{"compound": "ligand-exchange equilibrium [In(H2O)6]³⁺ + C3H6NO2⁻ ⇄ [In(C3H6NO2)(H2O)4]²⁺ + 2 H2O in aqueous medium", "system": "ligand, in any protonation state: L-alaninate", "method": "ωB97M-V/C-PCM//B3LYP-D4 with no outer waters", "remark": "the same calculation in ωB97M-V/SMD missed its lab check", "log₁₀ K_bind (25 °C)": 27.3}